Simulation summary

Task: estimate the r2SCAN result for hexagonal Zr5ZnSb3 (P6_3/mcm, hexagonal).
Answer: bare conduction-electron plasma energy Ep 2.57 eV, lowest unscreened intraband plasma energy over electric-field directions 2.41 eV, energy of the lowest plasmon mode 17.78 eV, absorptance averaged over the solar spectrum in the opaque limit 45 %, luminous transmittance T_lum for a 10 nm thin film 26 % and spectral width of the indefinite-permittivity range 0.00 eV

Q: What does r2SCAN give for trigonal LaAlSi2 (P-3m1, trigonal)?
A: The bare conduction-electron plasma energy Ep is 3.78 eV, the lowest unscreened intraband plasma energy over electric-field directions is 1.53 eV, the energy of the lowest plasmon mode is 14.45 eV, the absorptance averaged over the solar spectrum in the opaque limit is 47 %, the luminous transmittance T_lum for a 10 nm thin film is 30 % and the spectral width of the indefinite-permittivity range is 0.58 eV.